Computed values

compound	space group	case	method	bulk modulus K [GPa]	experiment
Co7PtPd6	P4/mmm	-	MACE-MPA-0 (machine-learned potential)	185	-
Hg₆CdSe₃Te₄	R3m	-	Stillinger-Weber (force field)	46	-
ordered CoNiSi₀.₇₅Ge₀.₂₅	Pm	-	PET-OMat-S (machine-learned potential)	200	-
antiperovskite InSc₃B	Pm3̄m	-	PBEsol	82	-
PbSnO₃ (lead metastannate)	Pm3̄m	at the lattice parameters of PbTiO₃	PBEsol	272	-
rocksalt gallium arsenide	-	at the lattice parameters of AlAs	GFN1-xTB (tight binding)	143	unstrained GaAs (F-43m): bulk modulus 75.4 GPa (single crystal, 298 K, from single-crystal elastic constants)
cubic boron phosphide	-	-	GFN1-xTB (tight binding)	163	bulk modulus 173 GPa
Co3Ni3Cd2C2	P4mm	-	MACE-MPA-0 (machine-learned potential)	169	-
YIn2GaO6	R3	-	PET-MAD-S 1.6 (machine-learned potential)	167	-
ordered Cd₀.₅Zn₀.₅Se	P4̄m2	-	MACE-MPA-0 (machine-learned potential)	47	-
Zn₂HgCd₃Te₆	Cm	-	PET-OMAD-S (machine-learned potential)	43	-
fcc copper	-	-	PBE	147	bulk modulus 131 GPa
double perovskite cesium silver antimony bromide	-	-	PBE+D3	26	-
Al₂GaSb₃	I4̄m2	-	PBE+D3(BJ)	53	-
Mg2SO4	P2/c	-	SevenNet-l3i5 (machine-learned potential)	33	-
TiZr₆N₇	R3̄m	-	PET-OMat-S (machine-learned potential)	239	-